Computed values

When Cl at the Σ17 (530)[001] symmetric tilt boundary in bcc Mo (one solute per 0.87 nm² of boundary area) is calculated with r²SCAN (remark: not checked against measurements), the free-surface segregation energy from a substitutional site in bulk Mo (negative if bound) (solute left where the cleavage finds it) is -6.13 eV.